{"formula": "C54 titanium disilicide", "xc": "HSE06", "electronic DOS in a window of about ±0.2 eV centered on the Fermi energy [states/eV per atom]": 0.298}
{"formula": "AuCu3Hg4", "sg": "P4/mmm, no. 123", "xc": "LDA", "electronic DOS in a window of about ±0.2 eV centered on the Fermi energy [states/eV per atom]": 0.286}
{"formula": "LaAgGa2Al", "sg": "Imm2, no. 44", "xc": "SCAN", "electronic DOS in a window of about ±0.2 eV centered on the Fermi energy [states/eV per atom]": 0.240}
{"formula": "InNiBi", "sg": "F-43m", "xc": "TM", "electronic DOS in a window of about ±0.2 eV centered on the Fermi energy [states/eV per atom]": 0.411, "average Fermi velocity [10⁵ m/s]": 7.517}
{"formula": "RuAl5", "sg": "P4/mmm, no. 123", "xc": "HSE06", "electronic DOS in a window of about ±0.2 eV centered on the Fermi energy [states/eV per atom]": 0.271}
{"formula": "CuAg", "sg": "P-6m2, no. 187", "case": "keeping the PtAg lattice", "xc": "TPSS", "electronic DOS in a window of about ±0.2 eV centered on the Fermi energy [states/eV per atom]": 0.317, "average Fermi velocity [10⁵ m/s]": 11.50}
{"formula": "Pt2Zn2Ga", "sg": "P-3m1, no. 164", "xc": "BLYP", "remark": "doubtful: it relaxed to a cell whose proportions differ from the given one's by over 8%", "electronic DOS in a window of about ±0.2 eV centered on the Fermi energy [states/eV per atom]": 0.364}
{"formula": "MnAu2Ga", "sg": "Fm-3m, no. 225", "case": "uniaxially strained by +2.4% along [110]", "xc": "WC", "electronic DOS in a window of about ±0.2 eV centered on the Fermi energy [states/eV per atom]": 0.422, "average Fermi velocity [10⁵ m/s]": 7.575, "spin polarization near the Fermi level [%]": -18.36, "maximum local spin moment [Bohr magnetons]": 3.873}
{"formula": "YNiB2", "sg": "Amm2, no. 38", "case": "pressurized to 6 GPa", "xc": "PBEsol", "electronic DOS in a window of about ±0.2 eV centered on the Fermi energy [states/eV per atom]": 0.680, "average Fermi velocity [10⁵ m/s]": 2.598}
{"formula": "VFe2", "sg": "I4/mmm, no. 139", "xc": "PBEsol", "remark": "doubtful", "electronic DOS in a window of about ±0.2 eV centered on the Fermi energy [states/eV per atom]": 0.664, "average Fermi velocity [10⁵ m/s]": 3.580, "spin polarization near the Fermi level [%]": 4.91, "G_VRH [GPa]": 96.15, "Young's modulus E in the Hill approximation [GPa]": 250.6, "second-order elastic constant C11 [GPa]": 303.9}
{"formula": "MgAuPtAl", "sg": "F-43m, no. 216", "xc": "HSE06", "electronic DOS in a window of about ±0.2 eV centered on the Fermi energy [states/eV per atom]": 0.237, "average Fermi velocity [10⁵ m/s]": 13.72}
{"formula": "Cu2Sb-type manganese aluminum germanide", "sg": "P4/nmm, no. 129", "case": "ε_biax = -2% in the (110) plane", "xc": "rev-vdW-DF2", "electronic DOS in a window of about ±0.2 eV centered on the Fermi energy [states/eV per atom]": 0.613, "spin polarization near the Fermi level [%]": -60.13, "maximum local spin moment [Bohr magnetons]": 1.685, "strain-induced change in total energy [meV per atom]": 10.88, "mean in-plane stress σ_∥ (positive = tensile) [GPa]": -5.663, "experiment": "unstrained MnAlGe (Cu2Sb type, P4/nmm): ordered moment = 1.7 μB (for Mn, M(I) site)"}
{"formula": "AlZr", "sg": "P4/nmm", "xc": "PBEsol+SOC", "electronic DOS in a window of about ±0.2 eV centered on the Fermi energy [states/eV per atom]": 0.875, "average Fermi velocity [10⁵ m/s]": 3.622}
{"formula": "BiAlPAs", "sg": "P-4m2, no. 115", "case": "keeping the TlAlPAs lattice", "xc": "SCAN", "electronic DOS in a window of about ±0.2 eV centered on the Fermi energy [states/eV per atom]": 0.172}
{"formula": "SrAu2Zn", "sg": "R-3m, no. 166", "xc": "PBEsol", "electronic DOS in a window of about ±0.2 eV centered on the Fermi energy [states/eV per atom]": 0.380, "average Fermi velocity [10⁵ m/s]": 8.272, "G_VRH [GPa]": 25.38, "Young's modulus E in the Hill approximation [GPa]": 66.76, "second-order elastic constant C11 [GPa]": 119.5, "second-order elastic constant C12 [GPa]": 58.93}
{"formula": "Cr4C5", "sg": "I4/m", "xc": "SCAN", "electronic DOS in a window of about ±0.2 eV centered on the Fermi energy [states/eV per atom]": 0.812}
{"formula": "ε-FeSi-type nickel monosilicide", "case": "+2.4% strain along [111], no Poisson relaxation", "xc": "PBEsol", "electronic DOS in a window of about ±0.2 eV centered on the Fermi energy [states/eV per atom]": 0.346, "strain-induced change in total energy [meV per atom]": 5.802, "applied uniaxial stress (σ > 0 for tension) [GPa]": 6.614}
{"formula": "Mg3Rh2PtIn3", "sg": "P-62m, no. 189", "xc": "vdW-DF-C09", "electronic DOS in a window of about ±0.2 eV centered on the Fermi energy [states/eV per atom]": 0.473}
{"formula": "TiNbC2", "sg": "R3m, no. 160", "xc": "PBEsol", "electronic DOS in a window of about ±0.2 eV centered on the Fermi energy [states/eV per atom]": 0.467, "average Fermi velocity [10⁵ m/s]": 3.264}
{"formula": "Ge5Si2C", "sg": "P3m1", "case": "+1.5% uniaxial strain along [11-20], other dimensions held", "xc": "r2SCAN", "electronic DOS in a window of about ±0.2 eV centered on the Fermi energy [states/eV per atom]": 0.062, "strain-induced change in total energy [meV per atom]": 2.192, "applied uniaxial stress (σ > 0 for tension) [GPa]": 2.375}
{"formula": "ordered PtSSe0.5Te0.5", "sg": "Pm, no. 6", "case": "under +2.25% shear between [010] and [100]", "xc": "r2SCAN+D3(BJ)", "electronic DOS in a window of about ±0.2 eV centered on the Fermi energy [states/eV per atom]": 0.178, "strain-induced change in total energy [meV per atom]": 1.191, "shearing stress [GPa]": 0.812}
{"formula": "W3NbC2Si2", "sg": "P3m1, no. 156", "xc": "HSE12s+SOC", "electronic DOS in a window of about ±0.2 eV centered on the Fermi energy [states/eV per atom]": 0.382}
{"formula": "MgYPd2", "sg": "P4/mmm, no. 123", "xc": "HSEsol", "electronic DOS in a window of about ±0.2 eV centered on the Fermi energy [states/eV per atom]": 0.374, "average Fermi velocity [10⁵ m/s]": 7.226}
{"formula": "L12 MnNi3", "case": "uniaxially strained by -1% along [110]", "xc": "HSE06", "electronic DOS in a window of about ±0.2 eV centered on the Fermi energy [states/eV per atom]": 0.304, "spin polarization near the Fermi level [%]": -22.48, "maximum local spin moment [Bohr magnetons]": 3.938, "strain-induced change in total energy [meV per atom]": 0.623, "applied uniaxial stress (σ > 0 for tension) [GPa]": -1.978, "experiment": "unstrained MnNi3 (Pm-3m): ordered moment = 3.2 μB (for Mn, ordered alloy)"}
{"formula": "PtPdNi4", "sg": "F-43m, no. 216", "case": "keeping the MnPdNi4 lattice", "xc": "vdW-DF-cx", "electronic DOS in a window of about ±0.2 eV centered on the Fermi energy [states/eV per atom]": 1.716, "spin polarization near the Fermi level [%]": -68.26, "maximum local spin moment [Bohr magnetons]": 0.642}
{"formula": "kagome iron germanide", "case": "uniaxially strained by -3.6% along [1-100]", "xc": "rev-vdW-DF2", "electronic DOS in a window of about ±0.2 eV centered on the Fermi energy [states/eV per atom]": 0.831, "spin polarization near the Fermi level [%]": -53.19, "maximum local spin moment [Bohr magnetons]": 1.617, "experiment": "unstrained FeGe (hexagonal, P6/mmm): ordered moment = 1.67 μB (for Fe, 4.2 K)"}
{"formula": "Ca2CuSi", "sg": "Fm-3m, no. 225", "xc": "HSE06", "electronic DOS in a window of about ±0.2 eV centered on the Fermi energy [states/eV per atom]": 0.355, "average Fermi velocity [10⁵ m/s]": 6.053, "G_VRH [GPa]": 24.30, "Young's modulus E in the Hill approximation [GPa]": 62.14, "second-order elastic constant C11 [GPa]": 60.68, "second-order elastic constant C12 [GPa]": 39.88}
{"formula": "PdAuAgIn2", "sg": "P3m1, no. 156", "case": "keeping the NiAuAgIn2 lattice", "xc": "optB88-vdW", "electronic DOS in a window of about ±0.2 eV centered on the Fermi energy [states/eV per atom]": 0.374}
{"formula": "Ba2IrO4", "sg": "I4/mmm, no. 139", "xc": "SG4", "electronic DOS in a window of about ±0.2 eV centered on the Fermi energy [states/eV per atom]": 0.523}
{"formula": "Pd2AgZn", "sg": "P4/mmm, no. 123", "xc": "LDA", "electronic DOS in a window of about ±0.2 eV centered on the Fermi energy [states/eV per atom]": 0.241, "average Fermi velocity [10⁵ m/s]": 9.470}
{"formula": "Y4RuNi3", "sg": "P4/mmm, no. 123", "xc": "HSE06", "electronic DOS in a window of about ±0.2 eV centered on the Fermi energy [states/eV per atom]": 0.474}
{"formula": "Sn2Si2CGe3", "sg": "Amm2, no. 38", "case": "pressurized to 8 GPa", "xc": "MS-PBEl", "electronic DOS in a window of about ±0.2 eV centered on the Fermi energy [states/eV per atom]": 0.127}